Calculated properties

When ZnNi$_2$Se$_4$ [I4$_1$/amd] is calculated with WC, the density of states within about 0.4 eV of the Fermi level is 0.620 states/eV per atom. We ran r2SCAN meta-GGA on Ti$_4$Nb$_4$Mo$_4$CoCu$_3$ [P$\bar{4}$3m] and found that its density of states within about 0.4 eV of the Fermi level is 0.780 states/eV per atom, its spin polarisation near the Fermi level is 5.57 % and its largest spin moment on one atom is 1.404 μB. When Co$_2$PdNi(11$\bar{2}$0) surface [P$\bar{6}$m2] (3.8 Å thick layer) is calculated with r2SCAN+SOC (remark: doubtful: it includes the strain energy of another functional's geometry), the surface energy is 1.99 J/m2. When LaPdPb [P$\bar{6}$2m] is calculated with r2SCAN meta-GGA, the lattice constant a is 7.856 Å, the lattice constant c is 4.219 Å, the density is 9.999 g/cm³, the mean distance to the nearest neighbour is 3.010 Å and the shortest distance between two atoms is 2.901 Å. We ran r2SCAN meta-GGA on NaLuO$_2$(11$\bar{2}$0) surface [R$\bar{3}$m] (9.9 Å thick layer) and found that its surface energy is 1.69 J/m2. When V$_2$Sn(100) surface [I4/mmm] (6.5 Å thick layer) is calculated with mBEEF (remark: doubtful), the density of states within about 0.2 eV of the Fermi level is 0.907 states/eV per atom. We ran PET-OMat-S (machine-learned potential) on the (10-10) surface of NbNi2Al [P63/mmc] (10.4 Å film) and found that its surface energy is 2.67 J/m2. When Mg$_9$GaSn$_2$ [P4/mmm] is calculated with r2SCAN meta-GGA, the lattice constant a is 4.407 Å and the lattice constant c is 13.24 Å.